compound & space group & case & method & remark & surface energy [J/m2] \\
\hline
trigonal HgAlSCl & P3m1 & (11$\bar{2}$0) surface plane, slab thickness = 5.4 Å & HISS+SOC & doubtful: it includes the strain energy of another functional's geometry & 0.15 \\